Simulation summary

Task: estimate the HISS+SOC result for the (11-20) face of trigonal ordered In0.25Al0.75P0.5Sb0.5 in P3m1, no. 156 (8.3 Å thin film).
Answer: computed bandgap energy 1.97 eV